DFT results

B2GP-PLYP-D3(BJ)//ωB97X-D3(BJ) run on gas-phase dissociative electron attachment e⁻ + HfCl4(NMe3) → HfCl3(NMe3)⁻ + Cl (remark: not checked against measurements) finished: thermochemical threshold Eth(0 K) = 4.58 eV
B2GP-PLYP-D3(BJ)//ωB97X-D3(BJ) run on gas-phase negative ion formation via e⁻ + CrOF₃ → CrF₃⁻ + O (remark: not checked against measurements; spin-contaminated) finished: thermochemical threshold Eth(0 K) = 0.52 eV
B2GP-PLYP-D3(BJ)//ωB97X-D3(BJ) run on the gas-phase dissociative electron attachment e⁻ + V(SH) → V + SH⁻ (remark: not checked against measurements; a ground state's spin is unsure) finished: thermochemical threshold Eth(0 K) = 0.80 eV
PBE0-D3(BJ)//ωB97X-D3(BJ) run on gas-phase dissociative ionization e⁻ + SnMe2(tBu) → SnMe(tBu) + CH3⁺ + 2 e⁻ (remark: not checked against measurements) finished: thermochemical threshold Eth(0 K) = 11.75 eV
B2GP-PLYP-D3(BJ)//ωB97X-D3(BJ) run on gas-phase dissociative ionization e⁻ + ScMe3 → ScMe2⁺ + CH3 + 2 e⁻ (remark: not checked against measurements) finished: thermochemical threshold Eth(0 K) = 8.92 eV
ωB97M-V//ωB97X-D3(BJ) run on the gas-phase dissociative electron attachment e⁻ + MoCp(NH2) → Mo(NH2)⁻ + Cp (remark: not checked against measurements) finished: thermochemical threshold Eth(0 K) = 3.25 eV
ωB97M-V//ωB97X-D3(BJ) run on gas-phase ion-pair formation e⁻ + SnMe2F2 → SnMeF2⁻ + CH3⁺ + e⁻ (remark: not checked against measurements) finished: thermochemical threshold Eth(0 K) = 9.82 eV
CCSD(T)//ωB97X-D3(BJ) run on gas-phase negative ion formation via e⁻ + SnH(OH)₃ → Sn(OH)₃⁻ + H (remark: not checked against measurements) finished: thermochemical threshold Eth(0 K) = 0.05 eV
r2SCAN-D4//ωB97X-D3(BJ) run on gas-phase electron-impact dissociative ionization e + SiFClI → SiFCl⁺ + I + 2e (remark: not checked against measurements) finished: thermochemical threshold Eth(0 K) = 11.44 eV
PBE0-D3(BJ)//ωB97X-D3(BJ) run on the gas-phase dissociative ionization e⁻ + ZnCl2(OMe2) → ZnCl(OMe2) + Cl⁺ + 2 e⁻ (remark: not checked against measurements) finished: thermochemical threshold Eth(0 K) = 17.54 eV
CCSD(T)//ωB97X-D3(BJ) run on the gas-phase ion-pair formation e⁻ + SbH2(iPr) → SbH2⁻ + iPr⁺ + e⁻ (remark: not checked against measurements) finished: thermochemical threshold Eth(0 K) = 8.21 eV
PBE0-D3(BJ)//ωB97X-D3(BJ) run on gas-phase dissociative ionization e⁻ + InMe2(NH3) → InMe2⁺ + NH3 + 2 e⁻ (remark: not checked against measurements) finished: thermochemical threshold Eth(0 K) = 6.30 eV
PBE0-D3(BJ)//ωB97X-D3(BJ) run on loss of Cl⁻ from Si(SiH₃)Cl₂ on gas-phase electron attachment to leave neutral Si(SiH₃)Cl (remark: not checked against measurements) finished: thermochemical threshold Eth(0 K) = 0.21 eV
PBE0-D3(BJ)//ωB97X-D3(BJ) run on the gas-phase dissociative ionization e⁻ + MoO(OEt) → Mo(OEt) + O⁺ + 2 e⁻ (remark: not checked against measurements) finished: thermochemical threshold Eth(0 K) = 20.34 eV
B2GP-PLYP-D3(BJ)//ωB97X-D3(BJ) run on gas-phase dissociative ionization e⁻ + HfCp(OMe) → HfCp⁺ + OCH3 + 2 e⁻ (remark: not checked against measurements; a ground state's spin is unsure) finished: thermochemical threshold Eth(0 K) = 11.32 eV
CCSD(T)//ωB97X-D3(BJ) run on the gas-phase dissociative ionization e⁻ + XeF → Xe + F⁺ + 2 e⁻ (remark: not checked against measurements) finished: thermochemical threshold Eth(0 K) = 17.44 eV
B2GP-PLYP-D3(BJ)//ωB97X-D3(BJ) run on electron-induced heterolytic cleavage Nb(O)H₂ → Nb(O)H⁺ + H⁻ in the gas phase (remark: not checked against measurements) finished: thermochemical threshold Eth(0 K) = 9.85 eV
ωB97M-V//ωB97X-D3(BJ) run on reaction B(SiH₃)₃(g) + e⁻ → B(SiH₃)₂⁻(g) + SiH₃(g) (remark: not checked against measurements) finished: thermochemical threshold Eth(0 K) = 1.88 eV
B2GP-PLYP-D3(BJ)//ωB97X-D3(BJ) run on the gas-phase ion-pair formation e⁻ + Sb(iPr)Cl2 → SbCl2⁻ + iPr⁺ + e⁻ (remark: not checked against measurements; a ground state's spin is unsure) finished: thermochemical threshold Eth(0 K) = 7.79 eV
PBE0-D3(BJ)//ωB97X-D3(BJ) run on gas-phase dissociative ionization e⁻ + GeH2(iPr) → GeH(iPr) + H⁺ + 2 e⁻ (remark: not checked against measurements) finished: thermochemical threshold Eth(0 K) = 16.05 eV
B2GP-PLYP-D3(BJ)//ωB97X-D3(BJ) run on dissociative ionization of gaseous SnCl₂Br into SnClBr + Cl⁺ + 2 e⁻ by electron impact (remark: not checked against measurements) finished: thermochemical threshold Eth(0 K) = 14.68 eV
CCSD(T)//ωB97X-D3(BJ) run on gas-phase dissociative ionization e⁻ + ZnMe(NSi2H6) → Zn(NSi2H6)⁺ + CH3 + 2 e⁻ (remark: not checked against measurements) finished: thermochemical threshold Eth(0 K) = 11.45 eV
r2SCAN-D4//ωB97X-D3(BJ) run on gas-phase electron-impact dissociative ionization e + SrF₂ → SrF⁺ + F + 2e (remark: not checked against measurements) finished: thermochemical threshold Eth(0 K) = 11.20 eV
CCSD(T)//ωB97X-D3(BJ) run on gas-phase dissociative electron attachment e⁻ + SnMe2(NH2) → SnMe(NH2) + CH3⁻ (remark: not checked against measurements) finished: thermochemical threshold Eth(0 K) = 1.14 eV
ωB97M-V//ωB97X-D3(BJ) run on gas-phase dissociative ionization e⁻ + InMe2(CH2Ph) → InMe(CH2Ph) + CH3⁺ + 2 e⁻ (remark: not checked against measurements) finished: thermochemical threshold Eth(0 K) = 12.42 eV
B2GP-PLYP-D3(BJ)//ωB97X-D3(BJ) run on the gas-phase ion-pair formation e⁻ + WF2(OH) → WF(OH)⁺ + F⁻ + e⁻ (remark: not checked against measurements; a ground state's spin is unsure) finished: thermochemical threshold Eth(0 K) = 9.58 eV
PBE0-D3(BJ)//ωB97X-D3(BJ) run on gas-phase ion-pair formation e⁻ + ZnEtCl → ZnEt⁺ + Cl⁻ + e⁻ (remark: not checked against measurements) finished: thermochemical threshold Eth(0 K) = 8.03 eV
ωB97M-V//ωB97X-D3(BJ) run on the gas-phase dissociative ionization e⁻ + ZrF3(OH) → ZrF3 + OH⁺ + 2 e⁻ (remark: not checked against measurements) finished: thermochemical threshold Eth(0 K) = 18.51 eV
B2GP-PLYP-D3(BJ)//ωB97X-D3(BJ) run on the gas-phase ion-pair formation e⁻ + MoCl5(NHtBu) → MoCl4(NHtBu)⁺ + Cl⁻ + e⁻ (remark: not checked against measurements; the neutral has a lower form) finished: thermochemical threshold Eth(0 K) = 6.19 eV
B2GP-PLYP-D3(BJ)//ωB97X-D3(BJ) run on the gas-phase dissociative electron attachment e⁻ + PbBr3 → PbBr2⁻ + Br (remark: not checked against measurements) finished: thermochemical threshold Eth(0 K) = -1.00 eV
PBE0-D3(BJ)//ωB97X-D3(BJ) run on gas-phase dissociative electron attachment e⁻ + VCp2 → VCp + Cp⁻ (remark: not checked against measurements) finished: thermochemical threshold Eth(0 K) = 3.23 eV
CCSD(T)//ωB97X-D3(BJ) run on gas-phase negative ion formation via e⁻ + SiF₂BrI → SiFBrI⁻ + F (remark: not checked against measurements) finished: thermochemical threshold Eth(0 K) = 3.54 eV